| Crystal | Symmetry | System | Theory | Remark | Result |
|---|---|---|---|---|---|
| adsorbed O₃ on bare Cu(110) | - | intact molecule, surface coverage 0.93 nm^-2 | r2SCAN+rVV10 | at best metastable, as a reacted form is lower in r2SCAN+rVV10 | shortest O(adsorbate)-Cu(surface) bond length 1.93 Å; largest change in O–O bond distance upon adsorption 0.179 Å |
| ZrSiO₄ with an amorphous structure | - | one triplet O2 molecule, at one cell's bottleneck, in a ring of 1 Zr, 5 Si and 6 O atoms, centred 1.55 Å from the nearest atom of the undisturbed glass, closest contact O to Zr 2.33 Å | r2SCAN on r2SCAN+rVV10 geometries | not checked against measurements; a learned potential made the glass; the search can miss sites where the gas takes an electron or reacts; a lower path may be missing | permeation barrier (highest point on the lowest-barrier path through the glass, relative to the free gas) 2.32 eV; Ea for diffusion (highest transition state on the easiest route through the glass vs. the most stable site) 2.21 eV |
| Al(CH3)2 adsorbed on Al-terminated Al3Ti(110) precovered with 15.0 F per nm² | - | 1.4 nm² cell | rev-vdW-DF2 | this method missed its lab check on clean surfaces; the surface itself rearranges; the layer has a lower arrangement that the search missed; may include a further rebuilding of the surface | energy of formation from Al(s), CH₄(g) and H₂(g) -0.07 eV |
| wurtzite GaN | P6₃mc, No. 186 | Fe_{Ga}-Ge_{Ga} complex, charge +1, spin 5/2, about Cs symmetry, nucleus: Ga with 4 N at 1.94 to 1.95 Å, 3.18 Å from the atom with the most spin, mean of 2 alike | DD-PBE0 on HSE06 geometries | - | Voronoi atomic spin population ρ 0.010 electrons |
| HfZrO4 | Pc | Ta on Hf's site next to a vacancy of O, polar orthorhombic phase, Hf and Zr in alternate (001) planes, charge -2, spin 1/2, on the O site with 1 Hf and 2 Zr at a mean 2.11 Å, about C1 symmetry, nucleus: Zr with 6 O at 2.03 to 2.31 Å, 3.06 Å from the atom with the most spin | r2SCAN on HSE06 geometries | not checked against measurements | ⁹¹Zr quadrupole coupling constant CQ 22.8 MHz |
| (2×1) phase of H-covered Ge(001) | - | reaction H* + H* → H2(g) (recombinative desorption) at neighbouring atoms of two dimers in one row (Ge-H and Si-H), surface cell area 2.56 nm² | transition-state theory on rev-vdW-DF2//r2SCAN+rVV10 | r2SCAN+rVV10 missed its lab check on barriers | common logarithm of the reaction rate constant over the barrier (s⁻¹) at T = 300 °C -0.7; common logarithm of the reaction rate constant over the barrier (s⁻¹) at T = 400 °C 1.4; common logarithm of the reaction rate constant over the barrier (s⁻¹) at T = 500 °C 2.9 |
| Si₃Ge:As (P-4m2, [As] = 1.9×10²⁰ cm⁻³, 0.521% of Si sites) | - | ordered (non-random) alloy, ordered array of neutral dopants, site adjacent to 2 Si and 2 Ge atoms, undoped-host r2SCAN cell, site point group C2v, SOC off | LAK on r2SCAN geometries | the same calculation in HSE06 missed its lab check; another form is close in energy, and other methods may prefer it | calculated electron-induced band gap change in the pristine host (jellium model, equal carrier density) 0.002 eV |
| amorphous indium-zinc oxide (5:1 In:Zn) | - | O atom (bonded to 1 In and 3 Zn; to 2 In and 2 Zn without the defect; 2.79 Å from the defect) at an O vacancy holding two H (charge 0; as two H on metals; the missing O was bonded to 3 In; nearest metals In at 2.0 Å, In at 2.1 Å, In at 2.2 Å, In at 3.3 Å and Zn at 3.3 Å) | HSE06 on r2SCAN geometries | such values missed their lab check; a learned potential made the glass | ¹⁷O C_Q -2.18 MHz |
| amorphous In-Ga-Zn oxide (In:Ga:Zn = 3:1:1) | - | O atom (bonded to 4 In; 3.36 Å from the defect) at interstitial H (charge -1; as H on metal; nearest metals In at 1.8 Å, In at 1.9 Å, In at 3.1 Å, In at 3.3 Å and Ga at 3.4 Å) | DFT (r2SCAN) | such values missed their lab check; a learned potential made the glass; usually not the lowest form at this charge | ¹⁷O C_Q 2.75 MHz; quadrupole asymmetry parameter η 0.59 |
| O diffusion along the (21-31) twin boundary in hcp Ru | - | - | DFT (r2SCAN) | this method missed its lab check | [1̄21̄3̄] diffusion activation energy, migration plus any defect formation 0.60 eV; activation energy including any defect formation (in the plane, perpendicular to [-12-1-3]) 1.71 eV; minimum activation energy over directions, referenced to bulk diffusion -0.53 eV; minimum Qgb plus segregation energy, relative to lattice diffusion -2.60 eV |
| shorted capacitor of tetragonal (P42/nmc) Hf0.5Zr0.5O2 (100) between O-ended RuO2(100) electrodes | - | 8 cation planes thick, ordered alloy, clamped to the polar phase's lattice, pseudocubic indices, fourfold axis in the plane along the polar phase's long axis, rutile RuO2 strained to fit the film, abrupt single-domain model | LDA on r2SCAN+rVV10 geometries | not checked against measurements; an electrode reconstructed | absolute value of the out-of-plane field Ez in the film 0.3 MV/cm |
| clean InAs(001)(2×4)-β2 | - | reaction Al(CH3)3(g) → Al(CH3)2* + CH3* (dissociative adsorption) at the two atoms of one dimer (bare As and bare As), outermost-layer dimer, 2.96 nm² slab cell | HSE06-D3(BJ)//r2SCAN+rVV10 | r2SCAN+rVV10 missed its lab check on barriers | energy barrier measured from the adsorbed state 1.50 eV; TS energy vs. separated reactants 0.34 eV; activation energy for the back reaction 0.63 eV; overall kinetic barrier (largest cumulative energy climb between any state and a later one) 1.50 eV |
| protolytic elimination of CH₃OH from SiI₃OCH₃ + HI to form SiI₄ in the gas phase | - | - | r2SCAN-D4//ωB97X-D3(BJ) | the same calculation in ωB97M-V missed its lab check on activation energies | ΔH‡(298 K) relative to separated reactants on the singlet surface 97.3 kJ mol⁻¹ |
| 5-fold site of α-AlF₃(011̄2) | - | top Al atom (originally bonded to 5 F) carrying 2 N2H4, surface unit cell of 1.92 nm² | r2SCAN+rVV10 | a state may be metastable | QTAIM charge of the Al atom 2.62 e; Σq_Bader over the ligands 0.08 e; outward displacement of the Al atom 0.25 Å; shortest Al–surface bond length 1.78 Å; residual coordination number of the Al atom to the surface 4 |
| reaction MoBr₄* → MoBr₃* + Br* on Si-terminated Mo₃Si(110) precovered with 7.4 Br per nm² | - | 1.35 nm² surface supercell | rev-vdW-DF2 | this method missed its lab check on clean surfaces' barriers | Ea from the adsorbed reactant 1.92 eV; ETS − E(gas-phase reactant) 1.48 eV |
| MgAl₂O₄ with an amorphous structure | - | one Ar atom, at rest in the lowest-energy site of one cell, centered 2.36 Å from the nearest atom of the pristine glass, shortest contact Ar–Mg 2.55 Å | r2SCAN+rVV10 | a learned potential made the glass; bonds of the glass change | Ar Bader charge -0.04 e; maximum host-atom displacement 0.31 Å; strain energy stored in the glass 0.26 eV |
| Sn on Ga's site with added H near the interface of amorphous Al2O3 on β-Ga2O3(-201) | - | 7.0 Å into β-Ga₂O₃ from interface 1 | hybrid DFT (HSE06) | one site in one model; its depth differs with its charge; not checked against measurements | passivation reaction energy (negative if exothermic) exchanging atoms with H2 molecules (Fermi level at mid-gap of β-Ga2O3) -0.48 eV |
| α-cristobalite SiO₂(101) with 2.4 -OSi(CH3)3 nm⁻² and 2.4 OH nm⁻² | - | etch step (*O)Si(CH3)3 + HF(g) + H2O(g) → *OH + H2O(g) + SiF(CH3)3(g) (HF breaking the last Si-O back bond, with H2O as the proton's relay), surface unit cell of 1.63 nm² | rev-vdW-DF2//r2SCAN+rVV10 | not checked against measurements | E_ads of both molecules together before reaction (negative if bound) -1.39 eV; energy of reaction between the separated reactants and the separated products -0.51 eV; ΔE_rxn (separated reactants → adsorbed products, before desorption) -1.36 eV; total desorption energy of both gaseous products 0.86 eV |
| aminated (001) monoclinic HfO₂ covered by 3.8 bridging NH₂ and 3.8 bridging OH per square nanometre | - | etch step *Hf + *OH + HF(g) + NH3(g) → *Hf-F + H2O(g) + NH3(g) (HF turning OH into H2O, with NH3 as the proton's relay), surface unit cell of 1.06 nm² | ωB97M-V//r2SCAN+rVV10 | not checked against measurements; other bonds change too; the barrier may be largely the molecule's release from another site; the path doesn't form the gaseous product; the surface is metastable, as it has a lower form | reverse activation energy from the adsorbed products 0.79 eV |
| Si(100)-(2×1), with one Cl on each dimer atom, after 3.4 exchanges per nm² of Cl for F | - | one impact of a neutral 25 eV Ar atom, incident along the normal, aimed at a point 0.1 Å from the highest Si atom, on a line that passes 0.58 Å from F 1.5 Å above the top and 0.10 Å from Si at the top, slab at 0 K | r2SCAN molecular dynamics | not checked against measurements; one trajectory, not a mean | reflected Ar kinetic energy 0.93 eV; energy ratio E1/E0 of the scattered Ar projectile 3.7 %; angle of emergence of the backscattered Ar from the normal 21 deg; scattering angle of reflected Ar relative to the incident direction 159 deg |
| hexagonal AuSn intermetallic | P6₃/mmc, No. 194 | NiAs-type phase, under pure shear stress on (101̄0) along [1̄21̄0] | DFT (r2SCAN) | past the first instability in r2SCAN | strain perpendicular to the slip plane at a shear strain of 31.5% -0.7 %; strain perpendicular to the slip plane at a shear strain of 33.2% 0.1 %; strain perpendicular to the slip plane at a shear strain of 35% 1.5 % |
| amorphous gallium-zinc oxide (2:1 Ga:Zn) | - | Ga atom (bonded to 4 O; 3.54 Å from the defect) at an O vacancy (charge 0; the missing O was bonded to 3 Ga; nearest metals Ga at 1.3 Å, Ga at 1.8 Å, Ga at 2.9 Å, Zn at 3.4 Å and Ga at 3.5 Å) | DFT (r2SCAN) | such values missed their lab check; a learned potential made the glass; includes a lasting rearrangement of the glass | C_Q(⁷¹Ga) -25.3 MHz; quadrupole asymmetry parameter η 0.57 |
| 3C-SiC crystal (F-43m) with 1.5×10²¹ oxygen atoms per cubic centimeter incorporated on 3.12% of its silicon sites | - | ordered neutral dopants, lattice constants fixed at pristine r2SCAN values, dopant site symmetry mm2, SOC neglected | TASK on r2SCAN geometries | not checked against measurements | calculated centre of gravity of the lowest majority-spin impurity band in the gap above the valence-band edge 0.09 eV; calculated bottom of the lowest in-gap impurity band (majority spin) above the VBM -0.12 eV; calculated top of the lowest majority-spin impurity-derived gap band above Ev 0.21 eV; electron occupancy of the lowest spin-up (majority) impurity band in the gap 100 %; O weight of the lowest majority-spin impurity band in the band gap 15 %; O-neighbor fraction of the lowest majority-spin IB in the gap 39 % |
| gas-phase ligand exchange Ni(acac)2 + Al(CH3)2Cl → Ni(acac)Cl + Al(acac)(CH3)2 | - | acac: acetylacetonate | ωB97M-V//ωB97X-D3(BJ) | - | κ_Eckart (highest TS, 100 °C) 1; κ_Eckart (highest TS, 200 °C) 1; κ_Eckart (highest TS, 300 °C) 1; κ_Eckart (highest TS, 400 °C) 1 |